Simulation summary

Hf2Hg [I4/mmm] | r2SCAN+rVV10 | density 14.57 g/cm³ | energy relative to competing phases -36 meV per atom | cohesive energy 4.93 eV per atom | DOS at the Fermi level 0.69 per eV per atom